DFT results

When Hf3Fe on an a-Al2O3 substrate is calculated with r²SCAN (remark: a learned potential made the glass; this method failed a lab check: effective work function on HfO₂), the effective metal work function is 3.64 eV.